Calculated properties

## Mg2Ca6Ba (space group P4/mmm)
r2SCAN results
mean Bader charge (Ba): 1.15 e
mean Bader charge (Ca): 0.38 e
mean Bader charge (Mg): -1.70 e